Relaxed structures from a DFT study of the reaction Co(CH2CHCH2)(CO)3* → Co(CH2CHCH)(CO)3* + H* on Si-terminated CoSi2(111) precovered with 8.1 Cl per nm²

They can include metastable forms and reference structures, such as a clean host or a free molecule. Learned potentials proposed many of the starting structures, and made any amorphous part.

A slab (Cl12Co48Si96), relaxed in rev-vdW-DF2 with the first 72 atoms held:
156
Lattice="13.1029 0 0 -6.5515 11.3475 0 0 0 30" pbc="T T F"
Si 4.368 0 6
Si 10.919 0 6
Si 1.092 1.891 6
Si 7.643 1.891 6
Si -2.184 3.783 6
Si 4.368 3.783 6
Si 1.092 5.674 6
Si 7.643 5.674 6
Si -2.184 7.565 6
Si 4.368 7.565 6
Si -5.46 9.456 6
Si 1.092 9.456 6
Co 2.184 0 6.772
Co 8.735 0 6.772
Co -1.092 1.891 6.772
Co 5.46 1.891 6.772
Co 2.184 3.783 6.772
Co 8.735 3.783 6.772
Co -1.092 5.674 6.772
Co 5.459 5.674 6.772
Co -4.368 7.565 6.772
Co 2.184 7.565 6.772
Co -1.092 9.456 6.772
Co 5.459 9.456 6.772
Si 0 0 7.544
Si 6.551 0 7.544
Si 3.276 1.891 7.544
Si 9.827 1.891 7.544
Si 0 3.783 7.544
Si 6.551 3.783 7.544
Si -3.276 5.674 7.544
Si 3.276 5.674 7.544
Si 0 7.565 7.544
Si 6.551 7.565 7.544
Si -3.276 9.456 7.544
Si 3.276 9.456 7.544
Si 2.184 0 9.088
Si 8.735 0 9.088
Si -1.092 1.891 9.088
Si 5.46 1.891 9.088
Si 2.184 3.783 9.088
Si 8.735 3.783 9.088
Si -1.092 5.674 9.088
Si 5.459 5.674 9.088
Si -4.368 7.565 9.088
Si 2.184 7.565 9.088
Si -1.092 9.456 9.088
Si 5.459 9.456 9.088
Co 0 0 9.861
Co 6.551 0 9.861
Co 3.276 1.891 9.861
Co 9.827 1.891 9.861
Co 0 3.783 9.861
Co 6.551 3.783 9.861
Co -3.276 5.674 9.861
Co 3.276 5.674 9.861
Co 0 7.565 9.861
Co 6.551 7.565 9.861
Co -3.276 9.456 9.861
Co 3.276 9.456 9.861
Si 4.368 0 10.633
Si 10.919 0 10.633
Si 1.092 1.891 10.633
Si 7.643 1.891 10.633
Si -2.184 3.783 10.633
Si 4.368 3.783 10.633
Si 1.092 5.674 10.633
Si 7.643 5.674 10.633
Si -2.184 7.565 10.633
Si 4.368 7.565 10.633
Si -5.46 9.456 10.633
Si 1.092 9.456 10.633
Si 6.588 0.053 12.17
Si 9.806 1.838 12.174
Si 3.301 1.948 12.169
Si 6.516 3.729 12.19
Si 0.036 3.849 12.17
Si 3.243 5.627 12.175
Si -3.245 5.745 12.165
Si -0.036 7.516 12.179
Si 6.594 7.63 12.163
Si -3.306 9.408 12.177
Si 3.317 9.518 12.169
Si 6.528 11.291 12.179
Co 4.379 0.021 12.881
Co 1.1 1.911 12.876
Co -2.175 3.814 12.859
Co 7.651 5.697 12.855
Co 4.39 7.585 12.858
Co 1.105 9.474 12.871
Co 7.658 1.875 13.178
Co 4.342 3.785 13.181
Co 1.089 5.674 13.184
Co -2.196 7.566 13.179
Co -5.455 9.448 13.181
Co 4.372 11.34 13.179
Si 2.211 0.05 13.497
Si -1.066 1.945 13.472
Si 8.76 3.834 13.48
Si 5.484 5.719 13.499
Si 2.219 7.617 13.474
Si -1.062 9.506 13.495
Si 5.42 1.826 13.758
Si 2.12 3.699 13.83
Si -1.14 5.604 13.82
Si 8.684 7.484 13.838
Si 5.425 9.372 13.832
Si 2.145 11.253 13.83
Si 10.745 3.525 15.127
Si 7.47 5.416 15.106
Si 4.248 7.289 15.13
Si 0.937 1.621 15.184
Si 0.941 9.19 15.172
Si -2.338 11.079 15.206
Si 7.457 1.458 15.478
Si 4.086 3.416 15.483
Si 0.854 5.302 15.479
Si -2.423 7.208 15.48
Si 7.436 9.063 15.488
Si 4.172 10.949 15.472
Co 11.788 1.546 15.639
Co 2.006 7.199 15.642
Co 8.518 3.431 15.676
Co 5.256 5.33 15.719
Co -1.284 9.112 15.669
Co -4.568 10.995 15.666
Co 5.266 1.569 16.03
Co -1.301 5.32 16.14
Co 1.954 3.428 16.172
Co 8.502 7.159 16.191
Co 5.255 9.081 16.163
Co 1.993 10.975 16.175
Si 6.404 3.526 16.467
Si -0.318 3.302 16.584
Si 9.54 5.174 16.591
Si 3.01 8.94 16.573
Si 3.018 1.41 16.706
Si 9.69 1.665 16.662
Si 3.135 5.441 16.682
Si -0.112 7.329 16.654
Si -3.417 9.206 16.681
Si -0.289 10.895 16.706
Si 6.409 11.123 16.66
Si 6.261 7.013 16.777
Cl -2.33 5.16 18.35
Cl 7.836 6.507 18.38
Cl 5.339 8.245 18.36
Cl 2.528 9.928 18.387
Cl 0.63 3.396 18.459
Cl 13.048 -0.001 18.727
Cl 9.75 1.879 18.739
Cl 0.04 7.502 18.724
Cl 3.271 1.496 18.767
Cl 3.257 5.528 18.766
Cl -3.34 9.312 18.752
Cl -0.404 11.219 18.759
